Computed values

- NH$_2$NH* on PF$_3$-precovered Ru(0001), 2.9 PF$_3$ nm⁻², A = 1.02 nm²: rev-vdW-DF2 net atoms-in-molecules (AIM) charge of the adsorbate -0.20 e, change in surface work function after adsorption -0.61 eV, maximum harmonic vibrational wavenumber of the adsorbate 3358 cm^-1
- NH$_2$* on CH$_2$CHCH$_2$-precovered Ir(111), 1.9 CH$_2$CHCH$_2$ nm⁻², A = 1.03 nm²: rev-vdW-DF2 net atoms-in-molecules (AIM) charge of the adsorbate -0.23 e, change in surface work function after adsorption -0.37 eV, maximum harmonic vibrational wavenumber of the adsorbate 3420 cm^-1
- Rh(CH2CHCH2)(CO) adsorbed on Al/Rh-terminated RhAl(110) precovered with 4.9 AlCl per nm², 1.01 nm² cell: rev-vdW-DF2 (remark: an adsorbed state may be short-lived) net atoms-in-molecules (AIM) charge of the adsorbate -1.53 e, change in surface work function after adsorption -0.15 eV, maximum harmonic vibrational wavenumber of the adsorbate 3130 cm^-1
- N$_2$H$_4$* on C$_6$H$_6$-precovered Mo(110), 1.1 C$_6$H$_6$ nm⁻², A = 1.75 nm²: rev-vdW-DF2 net atoms-in-molecules (AIM) charge of the adsorbate 0.00 e, change in surface work function after adsorption -0.53 eV, maximum harmonic vibrational wavenumber of the adsorbate 3326 cm^-1
- WO/WSi$_2$(112) adsorption system (tetragonal phase, Si-terminated, 16.9 Si/nm² preadsorbed), A = 1.24 nm²: rev-vdW-DF2 (remark: the surface itself rearranges; the layer rearranges into a lower form than its reference) net atoms-in-molecules (AIM) charge of the adsorbate -0.82 e, change in surface work function after adsorption 0.09 eV, maximum harmonic vibrational wavenumber of the adsorbate 607 cm^-1
- ZrCl$_4$ on NH$_2$/H-terminated AlN(10$\bar{1}$0), one NH$_2$ per top Al and one H per top N, coverage 1.08 × 10¹⁴ cm⁻², molecular state: r²SCAN+rVV10 net QTAIM charge of the adsorbate -0.17 e, vacuum level shift upon adsorption 2.15 eV
- adsorbed MoO$_2$Cl$_2$ on Si-terminated Mo$_3$Si(110) carrying 5.9 pre-adsorbed I per nm², A = 1.35 nm²: rev-vdW-DF2 net atoms-in-molecules (AIM) charge of the adsorbate -1.67 e, change in surface work function after adsorption 0.43 eV, maximum harmonic vibrational wavenumber of the adsorbate 718 cm^-1
- additional adsorbed I atom on PtSi(011) (setting b < a < c) with Si termination and a precoverage of 6.3 I per nm², A = 1.58 nm²: rev-vdW-DF2 (remark: the surface itself rearranges) net atoms-in-molecules (AIM) charge of the adsorbate -0.14 e, change in surface work function after adsorption -0.03 eV, maximum harmonic vibrational wavenumber of the adsorbate 124 cm^-1
- Ni(Me-amd) adsorbed on Si-terminated NiSi2(111) precovered with 5.2 Cl per nm², 1.15 nm² cell, Me-amd: N,N'-dimethylacetamidinate: rev-vdW-DF2 net atoms-in-molecules (AIM) charge of the adsorbate -0.69 e, change in surface work function after adsorption -1.00 eV, maximum harmonic vibrational wavenumber of the adsorbate 3093 cm^-1
- single H atom on RuSi (CsCl type) (110) terminated by both Ru and Si, with 14.4 preadsorbed F per nm², A = 0.97 nm²: rev-vdW-DF2 (remark: the surface itself rearranges; the layer rearranges into a lower form than its reference; an adsorbed state may be short-lived; the layer has a lower arrangement that the search missed; the search may have missed a lower arrangement of the layer; may include a further rebuilding of the surface; the layer is metastable) net atoms-in-molecules (AIM) charge of the adsorbate -0.16 e, change in surface work function after adsorption -0.07 eV, maximum harmonic vibrational wavenumber of the adsorbate 1358 cm^-1
- IrCl on Al/Ir-terminated IrAl(110) in the presence of preadsorbed Al(CH$_3$) (6.8 × 10¹⁴ cm⁻²), A = 1.02 nm²: rev-vdW-DF2 net atoms-in-molecules (AIM) charge of the adsorbate -2.87 e, change in surface work function after adsorption 1.02 eV, maximum harmonic vibrational wavenumber of the adsorbate 293 cm^-1
- AlCl3 adsorbed on Al-terminated γ-TiAl(110) precovered with 8.8 Cl per nm², 1.37 nm² cell: rev-vdW-DF2 (remark: the surface itself rearranges; the layer rearranges into a higher form than its reference, and a lower one may exist; an adsorbed state may be short-lived; the layer has a lower arrangement that the search missed; the search may have missed a lower arrangement of the layer; may include a further rebuilding of the surface; the layer is metastable) net atoms-in-molecules (AIM) charge of the adsorbate -1.21 e, change in surface work function after adsorption -0.45 eV, maximum harmonic vibrational wavenumber of the adsorbate 419 cm^-1
- CoCp(CO)2 adsorbed on Co/Si-terminated CoSi(100) precovered with 1.9 (Cp) per nm², A = 1.56 nm²: rev-vdW-DF2 (remark: an adsorbed state may be short-lived) net atoms-in-molecules (AIM) charge of the adsorbate -0.81 e, change in surface work function after adsorption -0.13 eV, maximum harmonic vibrational wavenumber of the adsorbate 3170 cm^-1
- Hf(NH2)Cp2Cl adsorbed on Hf/N-terminated HfN(100): rev-vdW-DF2 net atoms-in-molecules (AIM) charge of the adsorbate -1.11 e, adsorbate-induced work function change, one adsorbate per 1.54 nm² 0.03 eV, maximum harmonic vibrational wavenumber of the adsorbate 3458 cm^-1
- atomic Cl adsorbed on Ni-terminated δ-Ni2Si(100) (axes b < a < c) precovered with 9.6 O per nm², 1.05 nm² cell: rev-vdW-DF2 (remark: the surface itself rearranges; the layer rearranges into a lower form than its reference; may include a further rebuilding of the surface) net atoms-in-molecules (AIM) charge of the adsorbate -0.44 e, change in surface work function after adsorption -0.07 eV, maximum harmonic vibrational wavenumber of the adsorbate 297 cm^-1
- Ti(N(CH3)2)2Cl2 adsorbed on Al-terminated Al3Ti(110) precovered with 8.6 Cl per nm², 1.4 nm² cell: rev-vdW-DF2 (remark: the surface itself rearranges; may include a further rebuilding of the surface; the layer is metastable) net atoms-in-molecules (AIM) charge of the adsorbate 0.01 e, change in surface work function after adsorption 0.47 eV, maximum harmonic vibrational wavenumber of the adsorbate 3023 cm^-1